Simulation summary

Hf$_2$Au (I4/mmm) | r2SCAN | distance between the nearest hafnium and gold atoms 2.97 Å
La2Cr3Si4 (P21/c) | r2SCAN | minimum Si–Si interatomic distance 2.41 Å | distance between the nearest chromium and silicon atoms 2.43 Å | distance between the nearest lanthanum and silicon atoms 3.11 Å
Ca2Ir4GeAs3 (P-4m2) | r2SCAN | distance between the nearest iridium and arsenic atoms 2.41 Å | distance between the nearest iridium and germanium atoms 2.46 Å | distance between the nearest calcium and arsenic atoms 3.20 Å
Ta$_4$Ir$_5$Sb$_5$ (I$\bar{4}$) | r2SCAN | distance between the nearest tantalum and iridium atoms 2.58 Å | distance between the nearest iridium and antimony atoms 2.62 Å
C$_{16}$H$_{13}$ClO$_2$ (P1) | r2SCAN+rVV10 | distance between the nearest hydrogen and oxygen atoms 0.98 Å | distance between the nearest carbon and hydrogen atoms 1.08 Å | distance between the nearest carbon and oxygen atoms 1.23 Å | minimum C–C interatomic distance 1.34 Å | distance between the nearest carbon and chlorine atoms 1.73 Å
SrAgZnAl$_2$ (Imm2) | r2SCAN | distance between the nearest zinc and aluminum atoms 2.58 Å | distance between the nearest silver and aluminum atoms 2.62 Å | distance between the nearest strontium and zinc atoms 3.38 Å
Hf$_2$RhCu (P4/mmm) | r2SCAN | distance between the nearest hafnium and copper atoms 2.81 Å | distance between the nearest hafnium and rhodium atoms 2.81 Å
Sc$_4$Ni$_3$ (C2/m) | r2SCAN | distance between the nearest scandium and nickel atoms 2.49 Å
NiPu$_2$ZrS$_5$ (Cmc2$_1$) | r2SCAN | distance between the nearest nickel and sulfur atoms 2.20 Å | distance between the nearest zirconium and sulfur atoms 2.50 Å | distance between the nearest plutonium and sulfur atoms 2.77 Å
AgGeIrO$_6$ (C2/c) | r2SCAN | distance between the nearest germanium and oxygen atoms 1.87 Å | distance between the nearest iridium and oxygen atoms 1.91 Å | distance between the nearest silver and oxygen atoms 2.19 Å
BiPd$_2$O$_4$ (I4$_1$/a) | r2SCAN | distance between the nearest palladium and oxygen atoms 2.00 Å | distance between the nearest bismuth and oxygen atoms 2.39 Å
KCeNiS$_3$ (Cmcm) | r2SCAN | distance between the nearest nickel and sulfur atoms 2.26 Å | distance between the nearest cerium and sulfur atoms 2.74 Å | distance between the nearest potassium and sulfur atoms 3.26 Å